At the HSE06 ΔSCF on r²SCAN+rVV10 geometries level, a Si atom (in SiH3; bonded to 3 H, and to Ge of the surface) of reacted Si2H6 (split into SiH3 (on Si) and SiH3 (on Ge)) on Si$_{0.5}$Ge$_{0.5}$(100)-p(2×2) (clean, asymmetric-dimer model) (adsorption density 0.82 nm⁻²) (remark: its lab check passed, but had no case like this; one random arrangement of the alloy; other products may be lower) shows a Si 2p3/2 core ionization energy (relative to the vacuum level of the surface with no adsorbate, calibrated using one experimental peak) of 105.10 eV and a Si 2p3/2 CLS relative to the substrate component of 0.88 eV. At the ωB97M-V/SMD//B3LYP-D4 level, the third transition state in the aqueous cleavage of the Ge-Ge bond of Ge(OGeH3)2(GeH3)-GeH3 (a cluster model of germanium under its native oxide) by HF2⁻ (3 further explicit waters, etchant at 1 mol/L, direct path with no adduct; at this point: H transfer) shows an intrinsic atomic orbital partial charge on the central germanium atom of 1.39 e and a leaving-germanium IAO charge of -0.20 e. According to r²SCAN+rVV10, fluorinated MgO(111), with 13.1 bridging F per nm², after adsorbing 1.1 HF per nm² (0.92 nm² cell) has a q_H from Bader charge analysis, averaged over added H with 1 F in the first coordination shell of 0.73 e and a r(H-F), average bond length for added H atoms bonded to 1 F of 0.927 Å. According to r²SCAN+rVV10, the band of the C-H stretch of CH bonded to two C and Ru (the higher in wavenumber of 2 such; 3 modes per cell) at the reacting site after the step aniline → NHPh* + H* (aniline dissociates at a bond to H) on clean Ru(0001) surface (in-plane cell area of 1.0 nm²) (remark: not checked against measurements; the product may have lower forms) has an out-of-plane IR intensity per cell of 0.6 km/mol. According to PBEsol on r²SCAN geometries, the recoil ejection of Cl from the surface of GaN(0001), with three Cl for every four top Ga atoms (kick along the outward normal to the Cl atom, which has 2 Cl-Ga bonds to the surface and lies 0.24 Å below the highest atom, 1.05 nm² cell at 0 K) (remark: not checked against measurements) has a neutral Cl removal energy at frozen geometry of 4.45 eV. At the HSE06 (partly with r²SCAN force constants) + T-matrix and Boltzmann transport level, the Ag$_{\mathrm{Zn}}$ defect in ZnInGaO$_4$ in R3m, No. 160 (ordered host, defect charge +1, defect density 1E20/cm³, carrier scattering of phonons omitted, direction-averaged) (remark: the same calculation in r2SCAN missed its lab check on dopants that give free carriers; the defect's scattering is probably a little low; the real, disordered material conducts heat much less well) shows a phonon thermal conductivity at 200 K of 28.6 W m⁻¹ K⁻¹, a phonon thermal conductivity at 400 K of 13.5 W m⁻¹ K⁻¹ and a phonon thermal conductivity at 600 K of 8.99 W m⁻¹ K⁻¹. At the PBEsol level, rs-ZnO with 4.17% Ti and 4.17% charge-compensating vacancies on the cation sites (stress-free, Zn$_{44}$Ti$_2$O$_{48}$ SQS supercell, one configuration) (remark: not checked against measurements) shows an a-axis length of 4.257 Å. At the PBEsol level, Ir at the coincidence interface of Cu(111) with Ru(0001) (one solute atom per 0.72 nm², matched at 13:12 surface cells, rotated by 16.1°, Ru strained by -2.7% and -2.7%) (remark: the same calculation in r2SCAN missed its lab check; an idealized interface, with no sites tried inside the Ru; the conductor would break within itself first) shows a Rice-Wang embrittlement energy per solute atom, signed negative for embrittlers and positive for cohesion enhancers, solute ending up on the Ru fracture surface of 1.56 eV. According to r2SCAN, the Cr$_{\mathrm{Ge}}$ defect in tetragonal GeO$_2$ (lowest-energy configuration for each charge state) (remark: the supercell may bias an open shell's anisotropy; not checked against measurements) has a lowest principal value of the elastic dipole tensor for q = +1, E$_F$ = E$_{VBM}$ (positive = expansive) of -2.0 eV, an intermediate principal value of the elastic dipole tensor (positive = expansive) for charge state +1, Fermi level at the VBM of 0.5 eV and a largest elastic dipole eigenvalue at charge +1, Fermi energy at the valence-band maximum (positive if the lattice expands) of 1.8 eV. At the finite-field PBEsol level, those unreacted O-H bonds that were held in place (1 per cell) around the step O-MoOCl3* + NH3 → O-MoOCl2(NH2)* + HCl (earlier: MoOCl4 binds at O-H and loses Cl as HCl) on hydroxylated α-cristobalite SiO$_2$(101) (single silanols, 4.9 OH/nm²) (in-plane cell area of 1.6 nm²) (remark: not checked against measurements; each bond is taken as a local mode) shows a total IR intensity of their stretching modes before the reaction step (electric field normal to the surface) of 2 km/mol. According to DD-PBE0 on HSE06 geometries, Hf on Al's site next to a vacancy of O in alpha-Al2O3 in R-3c (charge 0, spin 1/2, about C1 symmetry, nucleus: O with 3 Al at 1.83 to 1.96 Å and 1 Hf at 2.14 Å, 2.14 Å from the atom with the most spin) has an isotropic hyperfine interaction with the oxygen-17 nucleus of -11.4 MHz, an anisotropic part b of the ¹⁷O hyperfine interaction (A∥ = a$_{iso}$ + 2b) of -6.37 MHz, a ¹⁷O quadrupolar coupling constant C$_Q$ of 2.65 MHz and a spin-up minus spin-down electron count in the atom's Voronoi cell of 0.051 electrons. At the r2SCAN level, a Zn atom (bonded to 4 O at 1.92 to 2.08 Å) (the higher in coupling of 2 such) in amorphous gallium zinc oxide with an atomic Ga:Zn ratio of 1:5 (sample 4, generated by quenching, no defect introduced) (remark: such values missed their lab check; a learned potential made the glass) shows a C_Q (e²qQ/h) of ⁶⁷Zn of 25.5 MHz and an electric field gradient asymmetry parameter of 0.56.